First-principles data

compound & case & method & remark & result \\
\hline
clean cubic TaN(100) in a distorted geometry & S atom (bonded to H and C, and to Ta of the surface) of intact adsorbed EtSH, at a coverage of 0.65/nm² & r²SCAN ΔSCF on r²SCAN+rVV10 geometries & not checked against measurements; the thin slab distorts; the surface is metastable, as it has a lower form; the slab is probably too thin, so it may be 0.4 eV off & core-level S 2p3/2 binding-energy shift (relative to S bonded to H and C in gaseous EtSH, after adding the adsorbate-free surface's work function) -1.64 eV; initial-state part of the S 2p3/2 shift (relative to S bonded to H and C in gaseous EtSH, after adding the adsorbate-free surface's work function) 1.62 eV; final-state (screening) part of the S 2p3/2 shift (relative to S bonded to H and C in gaseous EtSH, after adding the adsorbate-free surface's work function) -3.26 eV \\
bare Mo(110) & S atom (bonded to 4 Mo of the surface) of reacted COS (split into CO (on Mo) and S (on Mo)), coverage 0.89 per nm² & PBEsol ΔSCF on r²SCAN+rVV10 geometries & not checked against measurements; other products may be lower & ΔE$_B$(S 2p3/2) relative to C-bonded S in COS gas with the surface's pre-adsorption work function added -4.16 eV \\
ZnO(0001) (wurtzite, hydroxylated, 5.6 bridging OH/nm²) & S atom (in CH3O3S; bonded to 3 O and C) of the adsorbed product of the step OH* + MeSO3H → O3SMe* + H2O, at a coverage of 0.92/nm² & PBEsol ΔSCF on r²SCAN+rVV10 geometries & not checked against measurements; the slab has an unscreened polarization field; the product may have lower forms & S 2p3/2 binding energy shift with respect to S bound to 3 O and one C in gaseous methanesulfonic acid -2.41 eV \\
hydroxyl-covered monoclinic HfO$_2$($\bar{1}$11) with OH densities of 2.3 nm⁻² (terminal) and 2.3 nm⁻² (bridging) & S atom (in C2H5S; bonded to C, and to 2 Hf of the surface) of the adsorbed product of the step OH* + EtSH → SEt* + H2O, at a coverage of 0.76/nm² & HSE06 ΔSCF on r²SCAN+rVV10 geometries & not checked against measurements; the product may have lower forms & ΔBE(S 2p3/2) vs. S bonded to H and C in EtSH(g) -2.58 eV \\
clean Cu(111) & S atom (bonded to 2 H, and to Cu of the surface) of intact adsorbed H2S, at a coverage of 1.14/nm² & r²SCAN ΔSCF on r²SCAN+rVV10 geometries & not checked against measurements & S 2p3/2 CLS relative to S coordinated to 2 H in an isolated H$_2$S molecule, with the pre-adsorption surface work function added -1.32 eV; initial-state S 2p3/2 binding energy shift (vs. S bound to 2 H in gaseous H$_2$S, work function of the adsorbate-free surface added) 2.04 eV; core-hole screening part of ΔE$_B$(S 2p3/2) relative to S coordinated by 2 H in H$_2$S(g), with the adsorbate-free work function Φ added -3.36 eV \\
monoclinic ZrO$_2$($\bar{1}$11) hydroxylated to 4.5 bridged OH groups/nm² & S atom (in CH3S; bonded to C, and to Zr of the surface; accepting an H bond from O) of reacted MeSH (split into CH3S (on Zr) and H (on O)), at a coverage of 0.75/nm² & r²SCAN ΔSCF on r²SCAN+rVV10 geometries & not checked against measurements; other products may be lower & core-level S 2p3/2 binding-energy shift (relative to S bonded to H and C in gaseous MeSH) -3.46 eV; initial-state part of the S 2p3/2 shift (relative to S bonded to H and C in gaseous MeSH) -1.26 eV; final-state (screening) part of the S 2p3/2 shift (relative to S bonded to H and C in gaseous MeSH) -2.20 eV \\
clean Ir(111) & S atom (bonded to 3 Ir of the surface) of reacted H2S (split into S (on Ir) and 2 × H (on Ir)), at a coverage of 0.98/nm² & RPBE ΔSCF on r²SCAN+rVV10 geometries & not checked against measurements; other products may be lower & S 2p3/2 CLS relative to S coordinated to 2 H in an isolated H$_2$S molecule, with the pre-adsorption surface work function added -2.68 eV \\
clean (100) surface of silicon with p(2×2) ordering of buckled dimers & S atom (bonded to 2 O) of intact adsorbed SO2, at a coverage of 0.85/nm² & HSE06 ΔSCF on r²SCAN+rVV10 geometries & not checked against measurements; less sure, as electrons probably drifted into a level that the hole pulls down & ΔBE(S 2p3/2) vs. gas-phase SO$_2$ (reference S bonded to 2 O) -5.36 eV \\
bare CoSi2(111), ending in a Si-Co-Si trilayer & S atom (bonded to H and C, and to Co of the surface) of intact adsorbed BuSH, coverage 0.91 per nm² & r²SCAN ΔSCF on r²SCAN+rVV10 geometries & not checked against measurements & core-level S 2p3/2 binding-energy shift (relative to S bonded to H and C in gaseous BuSH, after adding the adsorbate-free surface's work function) -0.24 eV; initial-state part of the S 2p3/2 shift (relative to S bonded to H and C in gaseous BuSH, after adding the adsorbate-free surface's work function) 2.74 eV; final-state (screening) part of the S 2p3/2 shift (relative to S bonded to H and C in gaseous BuSH, after adding the adsorbate-free surface's work function) -2.98 eV \\
bare NiSi(010), in the setting Pnma, whose b is the shortest axis & S atom (in SH; bonded to H, and to Si of the surface) of reacted H2S (split into SH (on Si) and H (on Si)), coverage 0.89 per nm² & RPBE ΔSCF on r²SCAN+rVV10 geometries & not checked against measurements; the thin slab distorts; the surface is metastable, as it has a lower form; other products may be lower & S 2p3/2 CLS relative to S coordinated to 2 H in an isolated H$_2$S molecule, with the pre-adsorption surface work function added -3.57 eV \\
hydroxylated bixbyite In2O3(111), with 3.4 bridging OH per nm² & S atom (in C2H5S; bonded to C, and to 2 In of the surface) of the adsorbed product of the step OH* + EtSH → SEt* + H2O, coverage 0.56 per nm² & r²SCAN ΔSCF on r²SCAN+rVV10 geometries & not checked against measurements; the product may have lower forms & ΔBE(S 2p3/2) vs. S bonded to H and C in EtSH(g) -3.05 eV; initial-state part of the S 2p3/2 shift (relative to S bonded to H and C in gaseous EtSH) -0.66 eV; final-state (screening) part of the S 2p3/2 shift (relative to S bonded to H and C in gaseous EtSH) -2.39 eV \\
TiN(111), with a full layer of O in the places of the next N, and H on one O in three & S atom (in F4S, which has no bond to the surface; bonded to 4 F) of reacted SF6 (split into F4S (with no bond to the surface) and 2 × F (on Ti)), coverage 1.08 per nm² & RPBE ΔSCF on r²SCAN+rVV10 geometries & not checked against measurements; an idealized termination; other products may be lower; a charge-transfer final state, so the main line may lie higher & S 2p3/2 CLS relative to S coordinated to 6 F in an isolated SF$_6$ molecule, with the pre-adsorption surface work function added -8.06 eV \\
clean Ru(0001) & S atom (bonded to 2 C, and to Ru of the surface) of intact adsorbed thiophene, at a coverage of 0.99/nm² & r²SCAN ΔSCF on r²SCAN+rVV10 geometries & not checked against measurements; at best metastable, as a reacted form is lower & core-level S 2p3/2 binding-energy shift (relative to S bonded to 2 C in gaseous thiophene, after adding the adsorbate-free surface's work function) -1.40 eV; initial-state part of the S 2p3/2 shift (relative to S bonded to 2 C in gaseous thiophene, after adding the adsorbate-free surface's work function) 1.66 eV; final-state (screening) part of the S 2p3/2 shift (relative to S bonded to 2 C in gaseous thiophene, after adding the adsorbate-free surface's work function) -3.06 eV \\
hexagonal La$_2$O$_3$(0001) hydroxylated to 10.0 OH groups/nm² & S atom (in C2H5S; bonded to C, and to 2 La of the surface; accepting an H bond from O) of the adsorbed product of the step OH* + EtSH → SEt* + H2O, at a coverage of 0.83/nm² & r²SCAN ΔSCF on r²SCAN+rVV10 geometries & not checked against measurements; one of several forms of this termination; the surface is metastable, as it has a lower form; the product may have lower forms; a little less sure, as it converged slowly & ΔBE(S 2p3/2) vs. S bonded to H and C in EtSH(g) -4.16 eV; final-state (screening) part of the S 2p3/2 shift (relative to S bonded to H and C in gaseous EtSH) -2.06 eV \\
bare NiAl(110) & S atom (bonded to 2 Ni and 2 Al of the surface) of reacted COS (split into CO (on Ni) and S (on Al and Ni)), coverage 1.08 per nm² & r²SCAN ΔSCF on r²SCAN+rVV10 geometries & not checked against measurements; other products may be lower & ΔE$_B$(S 2p3/2) relative to C-bonded S in COS gas with the surface's pre-adsorption work function added -4.43 eV; S 2p3/2 initial-state shift vs. C-bound S in COS(g), adsorbate-free surface work function added -0.30 eV; final-state term of ΔBE(S 2p3/2) vs. S bonded to C in gas-phase COS, after adding the work function Φ of the adsorbate-free surface -4.13 eV \\
InGaZnO$_4$ (amorphous, 6.9 surface OH per nm²) & S atom (in SH; bonded to H, and to Zn of the surface; accepting 2 H bonds from O, donating an H bond to O) of reacted H2S (split into SH (on Zn) and H (on O)), at a coverage of 0.86/nm² & PBEsol ΔSCF on r²SCAN+rVV10 geometries & not checked against measurements; one small patch, and a learned potential made the glass; the surface is metastable, as it has a lower form; other products may be lower & ΔBE(S 2p3/2) vs. gas-phase H$_2$S (reference S bonded to 2 H) -3.61 eV \\